DFT results

At the r2SCAN on r2SCAN+rVV10 geometries level, an unsupported (100) nanosheet comprising 6 cationic layers of orthorhombic Pca21-Hf0.5Zr0.5O2 (polar axis c, Hf and Zr in alternate planes, 1×2 cell, bare, doped with 1 Ce for Hf per 51 Å² cell, dopants in the middle layers) (remark: not checked against measurements; its sign can depend on which middle layer the dopants took) shows a change on doping in the vacuum-level step (face with the higher vacuum level before doping minus face with the lower vacuum level before doping) of 0.05 eV.
At the LDA on r2SCAN+rVV10 geometries level, an isolated slab with 6 metal-atom layers built from bulk P42/nmc HfO2 in the (101) orientation (indexed on a 3.6 × 3.6 × 5.2 Å cell, with 2 H2O taken up on each face, doped with 1 Ti for Hf per 45 Å² cell, dopants in the middle layers) (remark: not checked against measurements; sensitive to the arrangement of H; its sign can depend on which middle layer the dopants took) shows a change on doping in the vacuum-level step (face with the higher vacuum level before doping minus face with the lower vacuum level before doping) of -0.32 eV.
At the LDA on r2SCAN+rVV10 geometries level, a slab model of the monoclinic Hf0.5Zr0.5O2 (001) surface (P21/c, free-standing, 6 cation layers) (planes alternating Hf and Zr, 2×1 in-plane supercell, unpassivated, 2 Sc substituting Hf plus 1 O vacancy per 53 Å² surface cell, dopants mid-film) (remark: not checked against measurements; its sign can depend on which middle layer the dopants took) shows a change on doping in the vacuum-level step (face with the higher vacuum level before doping minus face with the lower vacuum level before doping) of -0.29 eV.